Calculated properties

r²SCAN predicts that the (011) surface of Nd2Ni2Al in Immm (ending in Nd over Ni) has a Δz of surface Nd (positive away from the slab center) of 0.12 Å. r2SCAN+rVV10 with HSE06 band edges predicts that interstitial Se in MgHgSe2 in P3m1 (in the growth that favours it most) has an energy of defect formation with the Fermi level at the gap centre of 1.36 eV. r2SCAN+U gives a VSmO<sub>3</sub>(001) slab in Pnma, #62 (top layer 2 O, then O, from the bulk band edges) (remark: 4f levels left out) a VBM depth below vacuum of 4.14 eV. r2SCAN+rVV10 with HSE06 band edges predicts that Cr at the Cu position in In<sub>2</sub>Cu<sub>2</sub>Te<sub>3</sub>S in C2, #5 has an ε(0/+) − E<sub>v</sub> of 0.51 eV and an E<sub>c</sub> − ε(0/+) of 0.48 eV. DD-RSH-CAM predicts that Li on Mg's site in Mg3N2 in Ia-3 (remark: further charges may be stable) has an ε(−/0) − E<sub>v</sub> of 1.33 eV and an E<sub>c</sub> − ε(−/0) of 2.02 eV. r2SCAN with HSE06 band edges predicts that a vacancy on the Ti sublattice in Ti<sub>3</sub>Ca<sub>2</sub>O<sub>8</sub> in C2/m, #12 (site 4h at 0 0.27 0.5, in the growth that favours it most) has an E<sub>form</sub> at the VBM (q = +4) of 1.05 eV, an E<sub>form</sub> at the VBM (q = +3) of 1.65 eV, an E<sub>form</sub> at the VBM (q = +1) of 4.19 eV, an E<sub>form</sub> at the VBM (q = 0) of 5.55 eV, an E<sub>form</sub> at the VBM (q = -1) of 6.71 eV and an E<sub>form</sub> at the VBM (q = -3) of 11.12 eV. r2SCAN+rVV10 with HSE06 band edges gives a Te-on-Zn antisite in ordered Cd<sub>0.875</sub>Zn<sub>0.125</sub>Te in F-43m, #216 an ε(+/2+) − E<sub>v</sub> of 0.01 eV, an E<sub>c</sub> − ε(+/2+) of 1.59 eV, an ε(0/+) − E<sub>v</sub> of 0.44 eV, an E<sub>c</sub> − ε(0/+) of 1.16 eV, an ε(−/0) − E<sub>v</sub> of 1.21 eV and an E<sub>c</sub> − ε(−/0) of 0.40 eV. DD-RSH-CAM gives K on C's site in 4H-SiC in P63mc (site 2b at 1/3 2/3 0.44) (remark: further charges may be stable) an ε(−/0) − E<sub>v</sub> of 2.65 eV, an E<sub>c</sub> − ε(−/0) of 0.71 eV, an ε(2−/−) − E<sub>v</sub> of 3.00 eV and an E<sub>c</sub> − ε(2−/−) of 0.36 eV. r2SCAN with HSE06 band edges predicts that a vacancy on the Bi sublattice in CdBiS<sub>2</sub>Br in C2/m, #12 (in the growth that favours it most) has an energy of defect formation with the Fermi level at the gap centre of 2.35 eV. r2SCAN+rVV10 predicts that the (111) surface of AmSb in Fm-3m (ending in half a plane of Sb over Am) has a Δz of surface Sb (positive away from the slab center) of -0.15 Å. r²SCAN gives a La<sub>5</sub>Si<sub>3</sub>O(100) slab in I4/mcm, #140 (top layer 2 La, then Si) a Δz of surface La (positive away from the slab center) of -0.13 Å. HSE06 gives interstitial Be in BeZnTe<sub>2</sub> in Pmn2<sub>1</sub>, #31 (remark: further charges may be stable) an ε(0/2+) − E<sub>v</sub> of 1.43 eV, an E<sub>c</sub> − ε(0/2+) of 1.19 eV, an ε(−/0) − E<sub>v</sub> of 2.19 eV, an E<sub>c</sub> − ε(−/0) of 0.44 eV, an ε(2−/−) − E<sub>v</sub> of 2.56 eV and an E<sub>c</sub> − ε(2−/−) of 0.07 eV.